Computed values

When monoclinic Mg3Cu2Ga4 (No. 12) is calculated with r²SCAN, the Cu–Ga nearest-neighbor distance is 2.42 Å and the Mg–Cu nearest-neighbor distance is 2.81 Å.
We ran r²SCAN on Mg4GaSn3 (P4/mmm) and found that its Mg–Ga nearest-neighbor distance is 2.92 Å and its Mg–Sn nearest-neighbor distance is 3.17 Å.
When rhombohedral LaMg2Zn2In2 (No. 166) is calculated with r²SCAN, the Zn–In nearest-neighbor distance is 2.69 Å, the Mg–In nearest-neighbor distance is 3.01 Å and the La–Zn nearest-neighbor distance is 3.28 Å.
When orthorhombic BaRuN3 (No. 63) is calculated with r²SCAN, the nearest-neighbour spacing d(N–N) is 1.24 Å, the Ru–N nearest-neighbor distance is 1.86 Å and the Ba–N nearest-neighbor distance is 2.82 Å.
We ran r²SCAN+rVV10 on monoclinic C2H6KNO4S2 (No. 14) and found that its C–H nearest-neighbor distance is 1.09 Å, its O–S nearest-neighbor distance is 1.46 Å, its N–S nearest-neighbor distance is 1.58 Å and its K–O nearest-neighbor distance is 2.72 Å.
We ran r²SCAN+rVV10 on monoclinic C9H14ClNO6 (No. 15) and found that its H–O nearest-neighbor distance is 0.98 Å, its H–N nearest-neighbor distance is 1.04 Å, its C–H nearest-neighbor distance is 1.08 Å, its C–O nearest-neighbor distance is 1.23 Å, its C–N nearest-neighbor distance is 1.35 Å and its nearest-neighbour spacing d(C–C) is 1.39 Å.
When monoclinic C3H3O3N3 (No. 15) is calculated with r²SCAN+rVV10, the H–N nearest-neighbor distance is 1.02 Å and the C–O nearest-neighbor distance is 1.22 Å.
When monoclinic Co2Ni2Ir5 (No. 12) is calculated with r²SCAN, the nearest-neighbour spacing d(Co–Co) is 2.47 Å, the Ni–Ir nearest-neighbor distance is 2.57 Å and the Co–Ir nearest-neighbor distance is 2.61 Å.
We ran r²SCAN+U+rVV10 on MnGe3I8 (R-3m) and found that its Mn–I nearest-neighbor distance is 2.93 Å and its Ge–I nearest-neighbor distance is 2.99 Å.
When triclinic MnPt3Ge (No. 2) is calculated with r²SCAN, the Pt–Ge nearest-neighbor distance is 2.50 Å and the Mn–Pt nearest-neighbor distance is 2.71 Å.
When orthorhombic Mg5Ga3 (No. 69) is calculated with r²SCAN, the Mg–Ga nearest-neighbor distance is 2.93 Å.
When monoclinic Ra2PoO5 (No. 15) is calculated with r²SCAN, the Po–O nearest-neighbor distance is 2.01 Å and the Ra–O nearest-neighbor distance is 2.70 Å.
We ran r²SCAN on tetragonal Y5Cu2Al (No. 140) and found that its nearest-neighbour spacing d(Cu–Cu) is 2.74 Å, its Y–Cu nearest-neighbor distance is 2.92 Å and its Y–Al nearest-neighbor distance is 3.25 Å.
When tetragonal La2Ni4AgSi3 (No. 115) is calculated with r²SCAN, the Ni–Si nearest-neighbor distance is 2.32 Å, the Ni–Ag nearest-neighbor distance is 2.49 Å and the La–Ni nearest-neighbor distance is 3.14 Å.
When YbRhIn5 (P4/mmm) is calculated with r²SCAN, the Rh–In nearest-neighbor distance is 2.75 Å, the nearest-neighbour spacing d(In–In) is 2.98 Å and the Yb–In nearest-neighbor distance is 3.22 Å.
We ran r²SCAN on cubic HfRh3B (No. 221) and found that its Rh–B nearest-neighbor distance is 2.05 Å and its Hf–Rh nearest-neighbor distance is 2.90 Å.
We ran r²SCAN+rVV10 on monoclinic CeSnBr6 (No. 12) and found that its Ce–Br nearest-neighbor distance is 2.77 Å and its Sn–Br nearest-neighbor distance is 2.91 Å.
We ran r²SCAN+rVV10 on rhombohedral Tl4SrBr6 (No. 167) and found that its Sr–Br nearest-neighbor distance is 2.99 Å and its Tl–Br nearest-neighbor distance is 3.30 Å.
When triclinic RbAg2ICl6 (No. 1) is calculated with r²SCAN+rVV10, the I–Cl nearest-neighbor distance is 2.45 Å, the Ag–Cl nearest-neighbor distance is 2.48 Å and the Rb–Cl nearest-neighbor distance is 3.20 Å.
When tetragonal ZrRh4Sn3 (No. 139) is calculated with r²SCAN, the Rh–Sn nearest-neighbor distance is 2.80 Å and the Zr–Rh nearest-neighbor distance is 2.81 Å.
We ran r²SCAN+rVV10 on monoclinic BiN2F3 (No. 11) and found that its nearest-neighbour spacing d(N–N) is 1.09 Å and its Bi–F nearest-neighbor distance is 2.13 Å.
When monoclinic Ba5Ag (No. 12) is calculated with r²SCAN, the Ba–Ag nearest-neighbor distance is 3.39 Å and the nearest-neighbour spacing d(Ba–Ba) is 4.05 Å.
We ran r²SCAN on orthorhombic Y4CoPt3 (No. 25) and found that its Co–Pt nearest-neighbor distance is 2.63 Å, its nearest-neighbour spacing d(Pt–Pt) is 2.85 Å and its Y–Pt nearest-neighbor distance is 2.90 Å.
We ran r²SCAN+rVV10 on monoclinic C10H7ClN2O2 (No. 4) and found that its H–N nearest-neighbor distance is 1.02 Å, its C–H nearest-neighbor distance is 1.08 Å, its C–O nearest-neighbor distance is 1.22 Å, its C–N nearest-neighbor distance is 1.33 Å, its nearest-neighbour spacing d(C–C) is 1.38 Å and its C–Cl nearest-neighbor distance is 1.74 Å.